DFT results

Task: estimate the HSE06 result for Cs₂Ca₂H₂Cl₃F [C2/m, no. 12].
Answer: total energy with respect to the Fmmm-ordered phase -2.448 meV per atom